First-principles data

ordered Sr₂Ag₃Al₀.₅Ga₀.₅ (space group Fmm2) | DFT (PBEsol) | mean atomic volume: 25.3 Å3/atom
Cs1 P1 Sr1 (space group P4/nmm) | MACE-MPA-0 (machine-learned potential) | mean atomic volume: 38.2 Å3/atom
Ni5AgSe (space group P4/mmm) | SevenNet-0 (machine-learned potential) | mean atomic volume: 12.7 Å3/atom
Cu1 Pd2 Pt1 (space group P4/mmm) | PET-MAD-S 1.6 (machine-learned potential) | C44: 86.61 GPa | ν (Hill average): 0.353 | longitudinal wave velocity of the polycrystalline aggregate: 4.437 km/s | polycrystalline shear wave velocity: 2.115 km/s | Debye temperature ΘD from the average sound velocity: 292.4 K
As1 Ga2 O7 P1 Zn1 (space group R3) | r2SCAN meta-GGA | E_form: -1.68 eV atom⁻¹
HfTi5Si4 (space group P4/m) | r2SCAN meta-GGA | E_form: -0.79 eV atom⁻¹
Ag3 Al4 Ir6 Rh3 (space group Cm), external pressure of 6 GPa | r2SCAN meta-GGA | mean atomic volume: 14.2 Å3/atom
Au2 K1 P1 (space group I4̄2d), under biaxial strain of -0.75% in the (001) plane | B3LYP | theoretical energy band gap: 1.84 eV
LuTi3C3 (space group Cc) | r2SCAN+SOC (remark: doubtful: it includes the strain energy of another functional's geometry) | E_form: -0.68 eV atom⁻¹
ordered Hf₁.₅Ti₀.₅N (space group Amm2), under biaxial strain of +0.5% in the (001) plane | r2SCAN meta-GGA | density of electronic states g(E) within roughly 0.2 eV on either side of the Fermi level: 0.421 states/eV per atom | strain energy: 0.990 meV/atom | average in-plane stress (σxx + σyy)/2 (tensile > 0): 2.301 GPa
Mo3 S2 Se6 Sn1 (space group P3m1) | r2SCAN+D3(BJ) | mean atomic volume: 20.9 Å3/atom
S2 V1 (space group Pa3̄), FM configuration | r2SCAN meta-GGA | theoretical energy band gap: 0.75 eV
Ba2 F2 O2 Pt1 (space group I4/mmm) | DFT (PBEsol) | mean atomic volume: 16.9 Å3/atom
In2 Mg3 Pt2 (space group R3̄m) | PET-OMat-S (machine-learned potential) | C44: 19.90 GPa | ν (Hill average): 0.384 | longitudinal wave velocity of the polycrystalline aggregate: 3.676 km/s | polycrystalline shear wave velocity: 1.597 km/s | Debye temperature ΘD from the average sound velocity: 199.1 K
Na4Si3Ge (space group Pmm2), +1% biaxial strain in the (010) plane | r2SCAN meta-GGA | a-axis length: 3.861 Å | lattice constant b: 4.668 Å | length of lattice vector c: 10.77 Å | density: 2.129 g cm⁻³ | mean nearest-neighbor separation: 2.736 Å | shortest center-to-vertex distance in the Na coordination polyhedron: 3.115 Å
Ir5 Ru1 Si4 Ta2 (space group I4/mmm) | vdW-DF2 | density of electronic states g(E) within roughly 0.4 eV on either side of the Fermi level: 0.432 states/eV per atom